Calculated properties

DFT (r2SCAN) run on ZnInGaO₄ (IGZO) (space group R3m, No. 160), point defect Pᵢ (remark: this charge state isn't settled) finished: Bader charge of the P atom (defect charge +5) = 3.87 e, Bader charge of the P atom (defect charge +3) = 2.72 e
DFT (r2SCAN) run on Zn₂SnO₄ (dizinc stannate) (space group P4₁22, No. 91), point defect P_{Zn}, Wyckoff position 4c, coordinated by 4 O at an average distance of 1.99 Å finished: Bader charge of the P atom (defect charge +3) = 3.87 e
r2SCAN+rVV10 run on gamma-indium(II) selenide (space group R3m, No. 160), point defect Pᵢ finished: Bader charge of the P atom (defect charge +1) = -0.55 e, Bader charge of the P atom (defect charge 0) = -0.84 e, Bader charge of the P atom (defect charge -1) = -1.08 e
r2SCAN+rVV10 run on ZnTe (zinc telluride), point defect P_{Zn} finished: Bader charge of the P atom (defect charge +1) = 0.05 e, Bader charge of the P atom (defect charge 0) = -0.05 e, Bader charge of the P atom (defect charge -2) = -0.41 e, Bader charge of the P atom (defect charge -3) = -0.62 e
DFT (r2SCAN) run on alpha-trisilicon tetranitride (space group P31c, No. 159), point defect P_{Si}, Wyckoff position 6c, coordinated by 4 N at an average distance of 1.73 Å (remark: this charge state isn't settled) finished: Bader charge of the P atom (defect charge -3) = 0.78 e, Bader charge of the P atom (defect charge -5) = -0.57 e
r2SCAN+rVV10 run on clean GaN(0001) surface with gallium adatoms in a (2×2) arrangement, neutral P atom on N's site, periodic surface cell, 1.05 nm² finished: Bader charge of the P atom (in the second atomic layer) = -0.97 e, Bader charge of the P atom (in the sixth atomic layer) = -1.11 e
r2SCAN+rVV10 run on unpassivated clean GaAs(110) surface, neutral P atom on As's site, periodic surface cell, 1.35 nm² finished: Bader charge of the P atom (in the top atomic layer) = -0.81 e, Bader charge of the P atom (in the second atomic layer) = -0.90 e, Bader charge of the P atom (in the third atomic layer) = -0.90 e, Bader charge of the P atom (in the fourth atomic layer) = -0.90 e, Bader charge of the P atom (in the sixth atomic layer) = -0.90 e
DFT (r2SCAN) run on ceria (ceric oxide), point defect P_{Ce} finished: Bader charge of the P atom (defect charge +1) = 3.86 e